Compound  Space group  System  Functional  Remark  top zone-centre optical mode [cm^-1]
BiSAt  P21/m  +3% [100] uniaxial strain  rVV10  without LO-TO splitting  233
CsKGa2Pb2  P4mm  -  HSE06  doubtful: it relaxed to a cell whose proportions differ from the given one's by over 8%; without LO-TO splitting  151